Computed values

reconstructed OH-terminated amorphous SiO2, one impact of a neutral 25 eV Ar atom, 0° off-normal, 0 K slab, initial line of flight 1.06 Å from O (z = 2.2 Å) and 1.50 Å from Si (z = 2.4 Å), depth z positive into the slab from the outermost host atom | r2SCAN molecular dynamics (remark: one trajectory, not a mean; a learned potential made the glass) | projectile depth at 1.2 fs: -1.18 angstrom | projectile depth at 7.1 fs: -0.53 angstrom | projectile depth at 13 fs: 0.12 angstrom | projectile depth at 19 fs: 0.74 angstrom | projectile depth at 22.9 fs: 1.08 angstrom | projectile depth at 27.1 fs: 1.40 angstrom
(2×1)-O phase on Mo(110), with half a monolayer of O in threefold hollow sites, one impact of a neutral 50 eV Ar atom, θ = 0°, aim point 0.1 Å from the topmost Mo atom, impact parameters 1.77 Å to O at 1.1 Å above the top and 1.78 Å to O at 1.1 Å above the top, T = 0 K, depth positive below the host's topmost atom and negative above | r2SCAN molecular dynamics (remark: one trajectory, not a mean) | projectile depth at 0.8 fs: -4.19 angstrom | projectile depth at 5 fs: -3.54 angstrom | projectile depth at 9.2 fs: -2.89 angstrom | projectile depth at 13.5 fs: -2.24 angstrom | projectile depth at 18 fs: -1.60 angstrom | projectile depth at 21.3 fs: -1.28 angstrom
fluorinated (-111) facet of m-HfO2 carrying 18.3 F per nm², one impact of a neutral 25 eV He atom, 0° incidence (along the normal), aimed 0.1 Å from the top Hf atom, passing an F 1.8 Å above the top at 0.54 Å and an Hf at the top at 0.10 Å, slab temperature 0 K, depths from the uppermost host atom, positive into the slab | r2SCAN molecular dynamics (remark: one trajectory, not a mean) | projectile depth at 0.4 fs: -4.50 angstrom | projectile depth at 2.2 fs: -3.85 angstrom | projectile depth at 4.1 fs: -3.20 angstrom | projectile depth at 6.2 fs: -2.57 angstrom | projectile depth at 7.2 fs: -2.35 angstrom | projectile depth at 9.4 fs: -2.12 angstrom